{"compound": "Si vacancy with N in place of C beside it near the interface of nitrided SiO2 on the polar faces of 4H-SiC", "system": "nitrided SiO2/4H-SiC interface 1 (Si face, (0001)), 3.2 Å into the 4H-SiC", "method": "HISS", "remark": "one site in one model; the same calculation in HSE06 missed its lab check", "transition level above valence band of 4H-SiC (-1/-2) [eV]": 2.58, "transition level above valence band of 4H-SiC (-2/-3) [eV]": 3.19}